Calculated properties

optB88-vdW predicts that AuNb3 (Pm-3n) (remark: doubtful: the average over energy may be far from the value at the Fermi level itself, and can even change the other way) has a density of states within about 0.4 eV of the Fermi energy of 1.177 states/eV per atom.
HSE06 hybrid DFT predicts that a vanadium substitutional on niobium in AlCoNb (I4mm) (1 in 9) has a density of states within about 0.4 eV of the Fermi energy of 0.338 states/eV per atom, a spin polarization near the Fermi level of -6.98 %, a cell spin magnetic moment of 16.1 Bohr magnetons and a maximum local spin moment of 1.726 Bohr magnetons.
r²SCAN-L gives a neutral platinum-on-yttrium antisite (Pt_Y) in AlPt3Si4Y2 (P-4m2) (30-atom cell) a density of states within about 0.4 eV of the Fermi energy of 0.310 states/eV per atom.
GGA-PBEsol gives a tantalum substitutional on bismuth (Ta_Bi) in BiO2Y2 (I4/mmm) (1 in 5) a density of states within about 0.4 eV of the Fermi energy of 0.369 states/eV per atom.
vdW-DF-C09 gives NiAl2O4 (nickel aluminate) (I4_1/amd) a density of states within about 0.4 eV of the Fermi energy of 0.436 states/eV per atom, a spin polarization near the Fermi level of -99.91 % and a maximum local spin moment of 1.597 Bohr magnetons.
GGA-PBEsol predicts that a neutral Al vacancy in Co2AlGe2 (P-3m1) (30-atom cell) has a density of states within about 0.4 eV of the Fermi energy of 0.591 states/eV per atom.
GGA-PBEsol predicts that a molybdenum substitutional on titanium (Mo_Ti) (site 2 of 4) in AlCu3Ti4 (P4mm) (1 in 16) has a density of states within about 0.4 eV of the Fermi energy of 0.656 states/eV per atom.
rMS-RPBEl predicts that Pd substituting for Pt (next to 4 Mo and 8 W) in W3Mo3Pt2 (P4mm) (1 in 8) has a density of states within about 0.4 eV of the Fermi energy of 0.792 states/eV per atom.
HISS predicts that a neutral Mo vacancy (site 2 of 2) in NbMo5Ir2 (P-4m2) (32-atom cell) has a density of states within about 0.4 eV of the Fermi energy of 0.744 states/eV per atom.
rev-vdW-DF2 gives Al3Ge2La (P6_3/mmc) a density of states within about 0.4 eV of the Fermi energy of 0.399 states/eV per atom.
HSE06 hybrid DFT gives CaPd7Ta8 (Amm2) (far pair) (remark: doubtful: the average over energy may be far from the value at the Fermi level itself, and can even change the other way) a density of states within about 0.4 eV of the Fermi energy of 0.566 states/eV per atom.
r²SCAN+SOC gives a neutral carbon vacancy (V_C) (next to 3 Si and 1 Sn) in C3Ge3Si4Sn2 (P1) (24-atom cell) a density of states within about 0.4 eV of the Fermi energy of 0.134 states/eV per atom.
GGA-PBEsol gives a gold substitutional on silver (Au_Ag) in Ag2Ca4GaZn (R-3m) (1 in 8) a density of states within about 0.4 eV of the Fermi energy of 0.630 states/eV per atom.
r2SCAN meta-GGA predicts that Ni substituting for Co (site 5 of 5) in FeCo9 (P-6m2) (3.7% Ni) has a density of states within about 0.4 eV of the Fermi energy of 0.792 states/eV per atom, a spin polarization near the Fermi level of -66.48 %, a cell spin magnetic moment of 54.65 Bohr magnetons and a maximum local spin moment of 2.801 Bohr magnetons.
r2SCAN meta-GGA gives Ca substituting for Sr (14-fold site) in Sr10Si10O (C2/m) (1 in 20) a density of states within about 0.4 eV of the Fermi energy of 0.283 states/eV per atom.
GGA-PBEsol predicts that a neutral calcium vacancy (V_Ca) in Ca2Cu4P5Pd2 (I4/mmm) (26-atom cell) has a density of states within about 0.4 eV of the Fermi energy of 0.347 states/eV per atom.
r²SCAN+SOC predicts that a cadmium substitutional on bismuth (Cd_Bi) in BiInPt5 (P4/mmm) (1 in 4) has a density of states within about 0.4 eV of the Fermi energy of 0.471 states/eV per atom.
r²SCAN-L predicts that CuGaMg3PdY3 (P-6) has a density of states within about 0.4 eV of the Fermi energy of 0.718 states/eV per atom.
r²SCAN+SOC gives a gold substitutional on magnesium (Au_Mg) (14-fold site) in Ag4AlMg3 (I4/mmm) (6.67% Au) a density of states within about 0.4 eV of the Fermi energy of 0.236 states/eV per atom.
MGGAC predicts that TiTaSn4 (I4/mcm) has a density of states within about 0.4 eV of the Fermi energy of 0.581 states/eV per atom.
mTASK predicts that a neutral arsenic vacancy (V_As) in AsNbOY (P4/nmm) (32-atom cell) has a density of states within about 0.4 eV of the Fermi energy of 0.333 states/eV per atom.
r2SCAN meta-GGA predicts that La2Co3NiSi4 (P-4m2) has a density of states within about 0.4 eV of the Fermi energy of 0.604 states/eV per atom, a spin polarization near the Fermi level of 16.45 % and a maximum local spin moment of 1.206 Bohr magnetons.
DFT-LDA predicts that Co7Nb (Fm-3m) has a density of states within about 0.4 eV of the Fermi energy of 1.438 states/eV per atom, a spin polarization near the Fermi level of -20.47 % and a maximum local spin moment of 1.420 Bohr magnetons.
GGA-PBEsol gives Sc8Sn2Se3S3 (C2/m) a density of states within about 0.4 eV of the Fermi energy of 0.470 states/eV per atom, a polycrystalline shear modulus in the Voigt-Reuss-Hill approximation of 46.79 GPa, a Hill-averaged Young's modulus of 119.2 GPa, a ΔE_mix vs. Cmmm Sc4SnSe3 and Cmmm Sc4SnS3 of 14.43 meV per atom, an isotropic Poisson ratio (VRH) of 0.273 and a longitudinal sound velocity vl (polycrystalline) of 5.554 km s⁻¹.
HSE06 hybrid DFT gives C7NbZr6 (R-3m) a density of states within about 0.4 eV of the Fermi energy of 0.159 states/eV per atom.
GGA-PBEsol predicts that Cu3In2Pd4 (C2/m) has a density of states within about 0.4 eV of the Fermi energy of 0.371 states/eV per atom.
GGA-PBEsol gives BiCu3O4 (Pm-3n) a density of states within about 0.4 eV of the Fermi energy of 0.410 states/eV per atom.
GGA-PBEsol predicts that a neutral Si-on-Ge antisite (site 1 of 3) in SnSi7C2Ge6 (Imm2) (32-atom cell) has a density of states within about 0.4 eV of the Fermi energy of 0.229 states/eV per atom.
rev-vdW-DF2 predicts that a hafnium substitutional on scandium (Hf_Sc) (6-fold site) in CoGeSc2Si (C2/m) (1 in 12) has a density of states within about 0.4 eV of the Fermi energy of 0.659 states/eV per atom.
DFT-LDA predicts that C2PSbTi4 (P-6m2) has a density of states within about 0.4 eV of the Fermi energy of 0.510 states/eV per atom.
DFT-LDA predicts that a lead substitutional on gallium (Pb_Ga) (next to 8 Ga and 4 Mn) in Ga3Mn2 (P4/m) (1 in 18) has a density of states within about 0.4 eV of the Fermi energy of 0.642 states/eV per atom, a spin polarization near the Fermi level of -12.47 %, a cell spin magnetic moment of 31.77 Bohr magnetons and a maximum local spin moment of 2.811 Bohr magnetons.
HISS gives a neutral Sc-on-Pd antisite in Sc2PdAg (Fm-3m) (32-atom cell) a density of states within about 0.4 eV of the Fermi energy of 0.547 states/eV per atom.